Calculated properties

zincblende indium phosphide, complex formed by boron on the indium site and hydrogen at an interstitial site (B_In–Hᵢ), in its lowest form at each charge by r2SCAN meta-GGA → lowest principal value of the elastic dipole tensor for q = -1, E_F = E_VBM (positive = expansive) -14.2 eV, second-largest principal value of the elastic dipole tensor P_ij at q = -1 with the Fermi level at the valence band edge (positive sign for expansion) -14.2 eV, largest elastic dipole eigenvalue at charge -1, Fermi energy at the valence-band maximum (positive if the lattice expands) -3.7 eV
[Mn(OH)₂(H₂O)₄]+ in aqueous media, octahedral, quintet by B3LYP-D4/C-PCM with 12 explicit outer waters → average manganese–hydroxide bond distance 1.873 Å, average manganese–water bond length 2.147 Å, average hydrogen-bond number ⟨N_HB⟩ (donor: solute, acceptor: outer waters) 9.3, average number of H-bonds accepted from outer-shell waters 5
ruthenium (space group P6₃/mmc, #194), randomly distributed C interstitials, 3.1 per 100 lattice sites by r²SCAN on PBEsol geometries → electronic density of states at the Fermi energy, N(E_F) 0.79 states/(eV atom)
wurtzite GaN (space group P63mc), B on Ga's site next to B on Ga's site, charge +1, spin 1/2, about C1 symmetry, nucleus: Ga with 4 N at 1.93 to 1.99 Å, 4.36 Å from the atom with the most spin by HSE06 hybrid DFT → nuclear quadrupole coupling constant (NQCC) of gallium-69 8.96 MHz, asymmetry parameter of the electric-field-gradient (EFG) tensor 0.86, atomic spin population (Voronoi partitioning) 0.013 electrons, integrated s spin density inside the atomic PAW sphere 0.002 electrons, atomic p spin population ρ_p (PAW sphere) 0.011 electrons, d contribution to the site's PAW-sphere spin magnetisation 0.002 electrons
missing O atom near the interface of amorphous Al₂O₃ with amorphous InGa₃Zn₂O₈, 1.2 Å into the amorphous Al2O3 from interface 1 by TASK (remark: one site in one model; a nearby site is lower; a lower state of another sort isn't counted; includes a wider rearrangement of the stack; a lower structure may be missing; the same calculation in HSE06 missed its lab check) → (+2/0) charge transition level above the a-InGa₃Zn₂O₈ VBM 2.36 eV
the reaction Mo(PhMe)* → Mo(cyclo[C(CH2)CHCHCHCHCH])* + H* on Mo(110) by harmonic transition-state theory on rev-vdW-DF2 (remark: this method missed its lab check on barriers) → 200 °C forward rate constant, log10(k/s⁻¹) 9.3, 300 °C forward rate constant, log10(k/s⁻¹) 9.9, 400 °C forward rate constant, log10(k/s⁻¹) 10.4, lg(k_rev/s⁻¹) at 300 °C, site-normalised, unit coverages 2.9
RhCl(CO)₂* → RhCl(CO)* + CO* on Rh(111) precovered with 23.8 B atoms/nm², 1.01 nm² cell by rev-vdW-DF2 (remark: this method missed its lab check on clean surfaces' barriers; the layer has a lower arrangement that the search missed; the barrier may be too high, as the path starts above the reactants' lowest state; the surface itself rearranges; the layer rearranges into a lower form than its reference) → saddle-point energy with respect to the gaseous reactant -3.28 eV, difference in gas-referenced transition-state energy between the covered and clean surfaces (covered − clean) 0.01 eV
bixbyite In2O3 (space group Ia-3), interstitial F by HSE06 hybrid DFT (remark: a lower state may be missing; the host's gap may be too narrow; this method missed its lab check) → (1−/0) thermodynamic transition level above the valence band edge 0.85 eV, (1−/0) thermodynamic transition level below the conduction band edge 1.75 eV